crystal & symmetry & system & method & remark & result \\
\hline
tetragonal AlAsGa2P2 & I-4m2 & - & hybrid DFT (HSE06) & - & theoretical E_gap 2.14 eV \\
tetragonal O4SnTi & I-4m2 & (001) plane strained biaxially by +1.5% & DFT (r2SCAN) & - & softest optical mode frequency at q = 0 (negative if unstable) 61.29 cm^-1; average κL at room temperature 7.031 W/(m·K); phonon thermal conductivity perpendicular to the c-axis at room temperature 8.807 W/(m·K); c-axis component of the lattice thermal conductivity tensor at room temperature 3.478 W/(m·K); average lattice thermal conductivity of the isotopically pure crystal at room temperature 7.075 W/(m·K) \\
cubic CsNaTe & F-43m & - & DFT (r2SCAN) & - & V/N 48.7 Å3/atom \\
monoclinic Ge2InO7Sc & C2 & - & hybrid DFT (HSE06) & - & theoretical smallest direct gap 4.809 eV \\
triclinic H2SeTeTl2 & P-1 & - & SevenNet-l3i5+D3(BJ) (machine-learned potential) & - & E_f -0.04 eV atom⁻¹ \\
rhombohedral trinickel carbide & - & (0001) plane strained biaxially by +1.2% & MACE-MPA-0 (machine-learned potential) & without LO-TO splitting & highest optical phonon frequency at Γ 605 cm^-1 \\
trigonal Pt2Se4Te2Ti & P-3m1 & - & hybrid DFT (HSE06) & doubtful: it includes the strain energy of another functional's geometry & E_f -0.71 eV atom⁻¹ \\
Ca3Ga2O6 & I4/mmm & at 6 GPa & DFT (r2SCAN) & - & V/N 11.7 Å3/atom \\